When a Hf substitutional on Al complexed with a C substitutional on Al in corundum (Al₂O₃) (charge +1, spin 1/2, about C3 symmetry, nucleus: O with 2 Al at 1.77 to 1.80 Å and 1 Hf at 1.99 Å, 2.65 Å from the atom with the most spin, mean of 3 alike) is calculated with DD-PBE0 on HSE06 geometries (remark: this charge is never the stable one), the ¹⁷O isotropic hyperfine coupling constant is -6.98 MHz, the ¹⁷O anisotropic HFCC A_aniso (A∥ = A_iso + 2A_aniso) is -3.02 MHz, the e²qQ/h for ¹⁷O is -2.99 MHz and the N↑ − N↓ in the atom's Voronoi cell is 0.019 electrons. We ran PBEsol on HSE06 geometries on a Tc substitutional on Hf in monoclinic HfO₂ (charge 0, spin 3/2, about C1 symmetry, nucleus: O with 1 Tc at 2.13 Å and 3 Hf at 2.15 to 2.27 Å, 2.13 Å from the atom with the most spin) and found that its ¹⁷O isotropic hyperfine coupling constant is -3.20 MHz, its ¹⁷O anisotropic HFCC A_aniso (A∥ = A_iso + 2A_aniso) is 1.77 MHz, its e²qQ/h for ¹⁷O is -1.84 MHz and its N↑ − N↓ in the atom's Voronoi cell is 0.068 electrons. We ran DD-PBE0 on HSE06 geometries on a Ni substitutional on Zr in monoclinic ZrO₂ (No. 14) (charge +2, spin 1, about C1 symmetry, nucleus: O with 3 Zr at 2.15 to 2.23 Å, 2.57 Å from the atom with the most spin) (remark: a lower, rearranged state exists) and found that its ¹⁷O isotropic hyperfine coupling constant is -22.9 MHz, its ¹⁷O anisotropic HFCC A_aniso (A∥ = A_iso + 2A_aniso) is -59.5 MHz, its e²qQ/h for ¹⁷O is -12.6 MHz and its N↑ − N↓ in the atom's Voronoi cell is 0.767 electrons.